DFT results

Q: What does HSE06 hybrid DFT give for the Cd-Cd pair (Cd_Ga–Cd_Ga) in cubic gallium phosphide (charge -1, spin 1/2, about C2v symmetry, nucleus: P with 2 Ga at 2.30 Å and 2 Cd at 2.52 Å, with the most spin) (remark: the isotropic part lacks core polarization)?
A: The isotropic ³¹P hyperfine coupling a is 73.1 MHz and the axial ³¹P hyperfine coupling b (A∥ = a + 2b) is 130 MHz.

Task: estimate the r2SCAN on HSE06 geometries result for the N-H pair (N_P–H_i) in ZB indium phosphide (charge 0, spin 1/2, about C3v symmetry, nucleus: P with 4 In at 2.55 Å, 2.55 Å from the atom with the most spin, mean of 3 alike) (remark: the isotropic part lacks core polarization).
Answer: isotropic ³¹P hyperfine coupling a 120 MHz and axial ³¹P hyperfine coupling b (A∥ = a + 2b) 17.8 MHz